- mercuric sulfate (HgSO₄) (P4̄2c, tetragonal): the Bethe-Salpeter equation (on r2SCAN's bands) BSE binding energy of the lowest singlet exciton 0.820 eV, first bright exciton energy above S1 0.000 meV, energy of the lowest singlet exciton relative to the lowest triplet 447.2 meV
- dipotassium oxide (K₂O) (Fm3̄m, cubic): the Bethe-Salpeter equation (on r2SCAN's bands) BSE binding energy of the lowest singlet exciton 0.804 eV
- BOF (Pmn21), gap: G0W0: the Bethe-Salpeter equation (on r2SCAN's bands) BSE binding energy of the lowest singlet exciton 1.919 eV, first bright exciton energy above S1 0.000 meV, energy difference ΔE between the first non-dark singlet state and the lowest singlet state 0.000 meV, total oscillator strength of the first bright excitonic transition 0.19 per nm³, oscillator strength of the first bright exciton along its strongest polarization direction 0.6 per nm³, energy of the lowest singlet exciton relative to the lowest triplet 344.6 meV
- sodium ditungstate (Na₂W₂O₇) (Cmce, orthorhombic), gap: G0W0: the Bethe-Salpeter equation (on r2SCAN's bands) BSE binding energy of the lowest singlet exciton 2.054 eV, first bright exciton energy above S1 318 meV, energy difference ΔE between the first non-dark singlet state and the lowest singlet state 0.000 meV, total oscillator strength of the first bright excitonic transition 0.44 per nm³, oscillator strength of the first bright exciton along its strongest polarization direction 1.3 per nm³, energy of the lowest singlet exciton relative to the lowest triplet 352.3 meV
- benitoite-type BaTiGe₃O₉, gap: G0W0: the Bethe-Salpeter equation (on r2SCAN's bands) BSE binding energy of the lowest singlet exciton 1.500 eV, first bright exciton energy above S1 50 meV, energy difference ΔE between the first non-dark singlet state and the lowest singlet state 50 meV, total oscillator strength of the first bright excitonic transition 0.40 per nm³, oscillator strength of the first bright exciton along its strongest polarization direction 1.2 per nm³, energy of the lowest singlet exciton relative to the lowest triplet 225.9 meV
- Cs₂PtH₆ (Fm3̄m, cubic): the Bethe-Salpeter equation (on r2SCAN's bands) BSE binding energy of the lowest singlet exciton 1.289 eV, first bright exciton energy above S1 407 meV, total oscillator strength of the first bright excitonic transition 4.73 per nm³, oscillator strength of the first bright exciton along its strongest polarization direction 4.7 per nm³, energy of the lowest singlet exciton relative to the lowest triplet 688.5 meV
- KScO₂ (R3̄m, rhombohedral): the Bethe-Salpeter equation (on r2SCAN's bands) BSE binding energy of the lowest singlet exciton 0.917 eV, energy of the first bright exciton relative to the lowest singlet 0.000 meV, total oscillator strength of the first bright excitonic transition 1.73 per nm³, oscillator strength of the first bright exciton along its strongest polarization direction 2.6 per nm³, energy of the lowest singlet exciton relative to the lowest triplet 176.5 meV
- lithium iodate (LiIO₃) (P6₃, hexagonal): the Bethe-Salpeter equation (on r2SCAN's bands) BSE binding energy of the lowest singlet exciton 1.209 eV, first bright exciton energy above S1 56 meV, energy difference ΔE between the first non-dark singlet state and the lowest singlet state 56 meV, total oscillator strength of the first bright excitonic transition 2.22 per nm³, oscillator strength of the first bright exciton along its strongest polarization direction 3.3 per nm³, energy of the lowest singlet exciton relative to the lowest triplet 570.8 meV
- Ca₃Zr₂TiO₉ (P3c1, trigonal), gap: HSE06: the Bethe-Salpeter equation (on r2SCAN's bands) BSE binding energy of the lowest singlet exciton 1.128 eV, first bright exciton energy above S1 317 meV, energy difference ΔE between the first non-dark singlet state and the lowest singlet state 216 meV, total oscillator strength of the first bright excitonic transition 0.14 per nm³, oscillator strength of the first bright exciton along its strongest polarization direction 0.2 per nm³, energy of the lowest singlet exciton relative to the lowest triplet 194.1 meV
- NaNH2 (Pmmn): the Bethe-Salpeter equation (on r2SCAN's bands) BSE binding energy of the lowest singlet exciton 0.884 eV, first bright exciton energy above S1 0.000 meV, total oscillator strength of the first bright excitonic transition 1.50 per nm³, oscillator strength of the first bright exciton along its strongest polarization direction 4.5 per nm³, energy of the lowest singlet exciton relative to the lowest triplet 184.8 meV
- HgHCO3 (P-1): the Bethe-Salpeter equation (on r2SCAN's bands) BSE binding energy of the lowest singlet exciton 1.110 eV, first bright exciton energy above S1 0.000 meV, energy difference ΔE between the first non-dark singlet state and the lowest singlet state 0.000 meV, total oscillator strength of the first bright excitonic transition 6.82 per nm³, oscillator strength of the first bright exciton along its strongest polarization direction 20.5 per nm³, energy of the lowest singlet exciton relative to the lowest triplet 736.3 meV
- Si(NH₂)F₃ (C222₁, orthorhombic), gap: G0W0: the Bethe-Salpeter equation (on r2SCAN's bands) BSE binding energy of the lowest singlet exciton 1.208 eV, first bright exciton energy above S1 0.000 meV, energy difference ΔE between the first non-dark singlet state and the lowest singlet state 0.000 meV, total oscillator strength of the first bright excitonic transition 1.33 per nm³, oscillator strength of the first bright exciton along its strongest polarization direction 4.0 per nm³, energy of the lowest singlet exciton relative to the lowest triplet 169.9 meV
- Cu₂ZrCl₆ (C2, monoclinic): the Bethe-Salpeter equation (on r2SCAN's bands) BSE binding energy of the lowest singlet exciton 0.532 eV, energy of the lowest singlet exciton relative to the lowest triplet 41.4 meV
- Ga2Br3Cl (Cm): the Bethe-Salpeter equation (on r2SCAN's bands) BSE binding energy of the lowest singlet exciton 0.648 eV, first bright exciton energy above S1 0.000 meV, total oscillator strength of the first bright excitonic transition 3.96 per nm³, oscillator strength of the first bright exciton along its strongest polarization direction 11.9 per nm³, energy of the lowest singlet exciton relative to the lowest triplet 391.2 meV
- KBaSeCl (R3m, rhombohedral): the Bethe-Salpeter equation (on r2SCAN's bands) BSE binding energy of the lowest singlet exciton 0.577 eV, energy of the lowest singlet exciton relative to the lowest triplet 48.4 meV
- β-selenium dioxide: the Bethe-Salpeter equation (on r2SCAN's bands) BSE binding energy of the lowest singlet exciton 1.246 eV, first bright exciton energy above S1 0.000 meV, energy difference ΔE between the first non-dark singlet state and the lowest singlet state 0.000 meV, total oscillator strength of the first bright excitonic transition 3.61 per nm³, oscillator strength of the first bright exciton along its strongest polarization direction 10.8 per nm³, energy of the lowest singlet exciton relative to the lowest triplet 481.6 meV
- Hg₂(OH)F₃·H₂O (Pm, monoclinic): the Bethe-Salpeter equation (on r2SCAN's bands) BSE binding energy of the lowest singlet exciton 0.705 eV, first bright exciton energy above S1 474 meV, total oscillator strength of the first bright excitonic transition 0.10 per nm³, oscillator strength of the first bright exciton along its strongest polarization direction 0.3 per nm³, energy of the lowest singlet exciton relative to the lowest triplet 220.0 meV
- K3VS4 (I-43m), gap: G0W0: the Bethe-Salpeter equation (on r2SCAN's bands) BSE binding energy of the lowest singlet exciton 1.067 eV, energy of the first bright exciton relative to the lowest singlet 186 meV, total oscillator strength of the first bright excitonic transition 0.88 per nm³, oscillator strength of the first bright exciton along its strongest polarization direction 0.9 per nm³, energy of the lowest singlet exciton relative to the lowest triplet 230.4 meV
- Cs₂LiInF₆ (Fm3̄m, cubic), gap: HSE06: the Bethe-Salpeter equation (on r2SCAN's bands) BSE binding energy of the lowest singlet exciton 1.993 eV, first bright exciton energy above S1 207 meV, total oscillator strength of the first bright excitonic transition 5.00 per nm³, oscillator strength of the first bright exciton along its strongest polarization direction 5.0 per nm³, energy of the lowest singlet exciton relative to the lowest triplet 425.3 meV
- KLi₂(CO₃)F (P6₃22, hexagonal): the Bethe-Salpeter equation (on r2SCAN's bands) BSE binding energy of the lowest singlet exciton 3.457 eV, energy of the first bright exciton relative to the lowest singlet 1619 meV, total oscillator strength of the first bright excitonic transition 0.15 per nm³, oscillator strength of the first bright exciton along its strongest polarization direction 0.2 per nm³, energy of the lowest singlet exciton relative to the lowest triplet 316.9 meV
- Hg₂SnF₆ (P1̄, triclinic): the Bethe-Salpeter equation (on r2SCAN's bands) BSE binding energy of the lowest singlet exciton 1.148 eV, first bright exciton energy above S1 0.000 meV, energy difference ΔE between the first non-dark singlet state and the lowest singlet state 0.000 meV, total oscillator strength of the first bright excitonic transition 3.90 per nm³, oscillator strength of the first bright exciton along its strongest polarization direction 11.7 per nm³, energy of the lowest singlet exciton relative to the lowest triplet 935.8 meV
- Hg3(SO4)S2 (Cm): the Bethe-Salpeter equation (on r2SCAN's bands) BSE binding energy of the lowest singlet exciton 0.494 eV, energy of the lowest singlet exciton relative to the lowest triplet 13.4 meV
- ZrNBr (Pmmn): the Bethe-Salpeter equation (on r2SCAN's bands) BSE binding energy of the lowest singlet exciton 0.311 eV, first bright exciton energy above S1 0.000 meV, total oscillator strength of the first bright excitonic transition 0.53 per nm³, energy of the lowest singlet exciton relative to the lowest triplet 19.4 meV
- YBr3 (Cmcm): the Bethe-Salpeter equation (on r2SCAN's bands) BSE binding energy of the lowest singlet exciton 0.592 eV, first bright exciton energy above S1 150 meV, total oscillator strength of the first bright excitonic transition 0.14 per nm³, oscillator strength of the first bright exciton along its strongest polarization direction 0.4 per nm³, energy of the lowest singlet exciton relative to the lowest triplet 29.5 meV
- thallium chlorate (TlClO₃) (R3m, rhombohedral), gap: G0W0: the Bethe-Salpeter equation (on r2SCAN's bands) BSE binding energy of the lowest singlet exciton 1.209 eV, first bright exciton energy above S1 278 meV, energy difference ΔE between the first non-dark singlet state and the lowest singlet state 0.000 meV, total oscillator strength of the first bright excitonic transition 2.79 per nm³, oscillator strength of the first bright exciton along its strongest polarization direction 8.4 per nm³, energy of the lowest singlet exciton relative to the lowest triplet 949.0 meV
- Na3ScBr6 (C2): the Bethe-Salpeter equation (on r2SCAN's bands) BSE binding energy of the lowest singlet exciton 1.667 eV, first bright exciton energy above S1 186 meV, total oscillator strength of the first bright excitonic transition 0.15 per nm³, oscillator strength of the first bright exciton along its strongest polarization direction 0.4 per nm³, energy of the lowest singlet exciton relative to the lowest triplet 152.1 meV
- gallium(I) tetrachloroaluminate (GaAlCl₄) (Pnna, orthorhombic): the Bethe-Salpeter equation (on r2SCAN's bands) BSE binding energy of the lowest singlet exciton 1.121 eV, first bright exciton energy above S1 20 meV, energy difference ΔE between the first non-dark singlet state and the lowest singlet state 20 meV, total oscillator strength of the first bright excitonic transition 4.36 per nm³, oscillator strength of the first bright exciton along its strongest polarization direction 13.1 per nm³, energy of the lowest singlet exciton relative to the lowest triplet 1145.9 meV
- 1:2 ordered perovskite barium magnesium tantalate, gap: G0W0: the Bethe-Salpeter equation (on r2SCAN's bands) BSE binding energy of the lowest singlet exciton 0.786 eV, first bright exciton energy above S1 283 meV, energy difference ΔE between the first non-dark singlet state and the lowest singlet state 118 meV, total oscillator strength of the first bright excitonic transition 1.43 per nm³, oscillator strength of the first bright exciton along its strongest polarization direction 2.1 per nm³, energy of the lowest singlet exciton relative to the lowest triplet 220.6 meV
- Nb2NF7 (Ima2): the Bethe-Salpeter equation (on r2SCAN's bands) BSE binding energy of the lowest singlet exciton 1.251 eV, first bright exciton energy above S1 140 meV, energy difference ΔE between the first non-dark singlet state and the lowest singlet state 140 meV, total oscillator strength of the first bright excitonic transition 1.10 per nm³, oscillator strength of the first bright exciton along its strongest polarization direction 3.3 per nm³, energy of the lowest singlet exciton relative to the lowest triplet 77.0 meV
- Ba₂ZrTiO₆ (Fm3̄m, cubic): the Bethe-Salpeter equation (on r2SCAN's bands) BSE binding energy of the lowest singlet exciton 0.525 eV, first bright exciton energy above S1 399 meV, total oscillator strength of the first bright excitonic transition 2.29 per nm³, energy of the lowest singlet exciton relative to the lowest triplet 50.2 meV
- GaPH₃Cl (Cm, monoclinic): the Bethe-Salpeter equation (on r2SCAN's bands) BSE binding energy of the lowest singlet exciton 0.777 eV, first bright exciton energy above S1 0.000 meV, total oscillator strength of the first bright excitonic transition 5.09 per nm³, oscillator strength of the first bright exciton along its strongest polarization direction 15.3 per nm³, energy of the lowest singlet exciton relative to the lowest triplet 237.1 meV
- BaPb₂Cl₆ (P6̄2m, hexagonal): the Bethe-Salpeter equation (on r2SCAN's bands) BSE binding energy of the lowest singlet exciton 0.362 eV, first bright exciton energy above S1 0.000 meV, total oscillator strength of the first bright excitonic transition 2.54 per nm³, oscillator strength of the first bright exciton along its strongest polarization direction 7.6 per nm³, energy of the lowest singlet exciton relative to the lowest triplet 193.9 meV